Computed values

| crystal | symmetry | case | theory | remark | result |
|---|---|---|---|---|---|
| hexagonal TiB2 | P6/mmm, No. 191 | Al in solid solution, Δμ_i ≤ 0 and vacancy E_f ≥ 0 as the only bounds on the rich limits, no limits from other compounds | optB86b-vdW on r²SCAN geometries | not checked against measurements; may not be converged with the cell's size; this route is in doubt | equilibrium activation energy for diffusion by the interstitial mechanism, relative to its most stable site (Ti-rich limit) 8.59 eV; equilibrium activation energy for diffusion by the interstitial mechanism, relative to its most stable site (B-rich limit) 11.42 eV |
| orthorhombic TiSi2 | Fddd, No. 70 | Li in solid solution, Δμ_i ≤ 0 and vacancy E_f ≥ 0 as the only bounds on the rich limits, no limits from other compounds | DFT-r2SCAN | not checked against measurements | equilibrium activation energy for diffusion by the interstitial mechanism, relative to its most stable site (Ti-rich limit) 2.12 eV; equilibrium activation energy for diffusion by the interstitial mechanism, relative to its most stable site (Si-rich limit) 1.60 eV |
| cubic TiC | Fm-3m, No. 225 | Pt in solid solution, Δμ_i ≤ 0 and vacancy E_f ≥ 0 as the only bounds on the rich limits, no limits from other compounds | optB86b-vdW on r²SCAN geometries | not checked against measurements | equilibrium activation energy for diffusion by the interstitial mechanism, relative to its most stable site (Ti-rich limit) 6.39 eV; equilibrium activation energy for diffusion by the interstitial mechanism, relative to its most stable site (C-rich limit) 7.25 eV |
| orthorhombic NiSi | Pnma, No. 62 | Pd in solid solution, Δμ_i ≤ 0 and vacancy E_f ≥ 0 as the only bounds on the rich limits, no limits from other compounds | RPBE on r²SCAN geometries | not checked against measurements | equilibrium activation energy for diffusion by the interstitial mechanism, relative to its most stable site (Ni-rich limit) 2.91 eV; equilibrium activation energy for diffusion by the interstitial mechanism, relative to its most stable site (Si-rich limit) 3.75 eV |
| Ti5Si3 | P63/mcm | dissolved Ru, rich limits set by the pure elements or spontaneous vacancies, ignoring other compounds | optB86b-vdW on r²SCAN geometries | not checked against measurements | equilibrium activation energy for diffusion by the interstitial mechanism, relative to its most stable site (Ti-rich limit) 1.71 eV; equilibrium activation energy for diffusion by the interstitial mechanism, relative to its most stable site (Si-rich limit) 2.60 eV |
| cubic TaC | Fm-3m, No. 225 | Zn in solid solution, Δμ_i ≤ 0 and vacancy E_f ≥ 0 as the only bounds on the rich limits, no limits from other compounds | PBEsol on r²SCAN geometries | not checked against measurements | equilibrium activation energy for diffusion by the interstitial mechanism, relative to its most stable site (Ta-rich limit) 7.59 eV; equilibrium activation energy for diffusion by the interstitial mechanism, relative to its most stable site (C-rich limit) 8.02 eV |
| tetragonal Ta4N3 | I4/mmm, No. 139 | Mo in solid solution, ordered alloy, rich limits from the elemental phases or the onset of spontaneous vacancy formation, competing phases neglected | DFT-r2SCAN | not checked against measurements; this route is in doubt | equilibrium activation energy for diffusion by the interstitial mechanism, relative to its most stable site (Ta-rich limit) 10.15 eV; equilibrium activation energy for diffusion by the interstitial mechanism, relative to its most stable site (N-rich limit) 10.44 eV |
| trigonal Ta2C | P-3m1, No. 164 | Ru in solid solution, Δμ_i ≤ 0 and vacancy E_f ≥ 0 as the only bounds on the rich limits, no limits from other compounds | RPBE on r²SCAN geometries | not checked against measurements; a lower, disordered structure isn't counted; this route is in doubt | equilibrium activation energy for diffusion by the interstitial mechanism, relative to its most stable site (Ta-rich limit) 6.94 eV; equilibrium activation energy for diffusion by the interstitial mechanism, relative to its most stable site (C-rich limit) 7.93 eV |